Simulation summary

Formula, Space group, System, Theory, Remark, Result, observed
MnGa₂ intermetallic, P4/mmm, -, r2SCAN meta-GGA, -, volume per atom 16.3 A^3/atom, -
indium aluminum oxide (InAlO₃), P6₃/mmc, start: r²SCAN, G0W0 from r2SCAN, -, "smallest vertical quasi-particle gap at the G₀W₀ level with an r²SCAN reference 5.20 eV; energy difference between the lowest direct and fundamental quasiparticle gaps (G₀W₀, r²SCAN starting point) 0.43 eV", -
niobium molybdenum boride (Nb₂MoB₂), P4/mbm, -, r2SCAN meta-GGA, -, heat of formation -0.72 eV/atom, -
InTi₂N MAX phase, -, -, r2SCAN meta-GGA, -, "r2SCAN resistivity of a square wire of width 8 nm at 300 K, including any spin-orbit correction 54.5 μΩ·cm; electron transport relaxation time τtr at 300 K (Drude model, r2SCAN, incl. any SOC correction) 12.6 fs; resistivity due to phonon scattering at 77 K, calculated with Ziman's formula 2.89 μΩ·cm; plasma frequency (r2SCAN, with any SOC correction) 3.40 eV; relative increase in electron-phonon resistivity with temperature at 300 K in r²SCAN (spin-orbit correction included, if any) 0.424 % per K; maximum-to-minimum directional resistivity ratio from r2SCAN with any spin-orbit coupling correction 1.09", -
cadmium manganese telluride (Cd₃MnTe₄), I4̄2m, (001) facet, r2SCAN meta-GGA, -, γ_surf 0.36 J m⁻², -
lead manganese oxide (PbMn₇O₁₂), Im3̄, -, r2SCAN meta-GGA, -, ρ 6.38 g/cm3; decomposition energy (negative if stable) 12 meV/atom; cohesive energy 4.96 eV/atom; DOS at EF 0.13 per eV per atom, -
Pd₅Hg₂In intermetallic, I4/mmm, -, r2SCAN meta-GGA, -, width of the hyperbolic energy window 0.00 eV; CIELAB chroma C*ab 6.6; L* 81; CIELAB red–green component 2; b* 6; lowest of the three principal plasma energies 5.02 eV, -
HgMgSeS, P3m1, -, r2SCAN+rVV10, -, volume per atom 25.7 A^3/atom, -
(011) K₂P₂S₆ surface, Immm, -, r2SCAN+rVV10, -, γ_surf 0.19 J m⁻², -
scandium germanide (Sc₅Ge₃), P6₃/mcm, -, r2SCAN with the coupling to phonons, -, electronic specific heat coefficient γ calculated with r2SCAN 13.24 mJ/(mol K²), -
Ga₂Ag₂Se₃S, C2, "temperature: 300, mass of: S, mass: 79.0", "Boltzmann equation in r2SCAN, with S's mass set to 79", -, "coherence fraction κC/(κP + κC) at 300 K from r2SCAN BTE calculations with one element's mass modified 23.49 %; Γ_4ph/Γ_total of heat-carrying phonons at 300 K (r2SCAN, BTE, mass of one element changed) 35.4 %; mean free path Λ50 at which the normalized cumulative κ_lat reaches 0.5 (r²SCAN BTE, one element's mass modified, T = 300 K) 3.8 nm; κL along a at 300 K (BTE, r2SCAN, one element's mass modified) 0.60 W m⁻¹ K⁻¹; b-direction κph at 300 K from the Peierls–Boltzmann equation at the r²SCAN level, with one element assigned a different atomic mass 0.62 W m⁻¹ K⁻¹; c-axis lattice thermal conductivity at 300 K from the Boltzmann transport equation in r2SCAN with the atomic mass of one element altered 0.54 W m⁻¹ K⁻¹", -
double perovskite ZnSr₂TeO₆, I4/m, -, r2SCAN+U, -, ρ 6.14 g/cm3, -
lead nickel indium oxide (PbNi₂InO₆), R3, -, r2SCAN meta-GGA, -, net spin moment 0.30 Bohr magnetons per atom, -
gamma-germanium telluride, Pnma, -, r2SCAN+rVV10, -, bulk modulus B0 29 GPa, GeTe (R3m): bulk modulus 49.9 GPa
FeIr₇ intermetallic, Fm3̄m, -, r2SCAN meta-GGA, -, R(58.4 nm) from TDDFT 30.1 %; R(30.4 nm) from TDDFT 2.63 %; inverse absorption coefficient α⁻¹ at 58.4 nm from time-dependent density functional theory 3.7 nm; inverse absorption coefficient α⁻¹ at 30.4 nm from time-dependent density functional theory 13.5 nm, -
koutekite (Cu₅As₂), -, -, r2SCAN meta-GGA, -, calculated Eg 0.00 eV, -
Y₂CS, R3̄m, -, r2SCAN+rVV10, -, bulk modulus B0 113 GPa, -
barium strontium oxide (Ba₃Sr₄O₇), R3̄m, -, HSE06 hybrid DFT, -, calculated min. direct gap 4.05 eV; calculated band gap with SOC 3.99 eV, -
(001) Sc₅GeTe₄ surface, I4/m, -, r2SCAN meta-GGA, -, γ_surf 0.44 J m⁻², -
Mg3Bi2O, Cmcm, -, r2SCAN+rVV10, -, volume per atom 21.5 A^3/atom, -
calcium indium oxide (Ca₃In₂O₆), Pbam, -, "an independent-particle absorption spectrum (r2SCAN, shifted to HSE06's gap)", -, photovoltaic efficiency limit for an absorber thickness of 50 nm 0.181 %; calculated optical absorption edge minus bandgap 0.27 eV, -
SrPt₂ intermetallic, Fd3̄m, -, r2SCAN meta-GGA, -, shear modulus of elasticity 55 GPa; E-modulus 145 GPa, -
samarium bismuth sulfide (SmBi₃S₆), P2₁/m, -, HSE06 hybrid DFT, 4f levels left out, calculated min. direct gap 1.96 eV, -
Li₃AsO₄ (lithium arsenate), Pmn2₁, -, r2SCANh, -, volume per atom 10.3 A^3/atom, -
strontium platinum oxide (Sr₄PtO₆), R3̄c, (112̄0) facet, r2SCAN meta-GGA, -, γ_surf 0.92 J m⁻², -
Zn (zinc), Fm3̄m, (331) facet, r2SCAN meta-GGA, -, γ_surf 0.72 J m⁻², "Zn (hcp, P63/mmc): mean surface energy 0.8 J/m²"
Au₂GeTe₂Se, Imm2, -, "Meep, on r2SCAN+rVV10", -, 365 nm extinction ratio as a wire-grid polarizer 23.7 dB; 365 nm transmittance as a wire-grid polarizer 67 %, -
vanadium molybdenum silicide (V₃Mo₃Si₂), R32, -, anisotropic Eliashberg theory in r2SCAN, -, "superconducting transition temperature from anisotropic Eliashberg theory in r2SCAN, including any correction for spin-orbit coupling 0.2 K", -
strontium zinc antimonide (SrZnSb₂), Pnma, -, "r2SCAN+rVV10, with independent particles", -, optical constant k of the film at 365 nm 2.75; n_film(365 nm) 3.03, -
technetium germanide (Tc₂Ge), I4/mmm, -, r2SCAN meta-GGA, -, volume per atom 13.9 A^3/atom, -
Ga₂CuAsS₂, I4̄m2, -, HSE06 hybrid DFT, -, calculated min. direct gap 1.14 eV; calculated band gap with SOC 1.12 eV; ρ 4.67 g/cm3; decomposition energy (negative if stable) 40 meV/atom, -
Dy2Fe14Al3, R-3m, (10-10) surface, r2SCAN meta-GGA, -, γ_surf 1.95 J m⁻², -